[DFT-r2SCAN] cubic Sn2La6CO (space group Fm-3m): reflectance at 450 nm = 46 %, reflectance at 550 nm = 46 %, reflectance at 633 nm = 43 %, reflectance at 650 nm = 42 %
[DFT-r2SCAN] tetragonal AlY2LaC (space group P4/mmm): reflectance at 450 nm = 55 %, reflectance at 550 nm = 50 %, reflectance at 633 nm = 48 %, reflectance at 650 nm = 48 %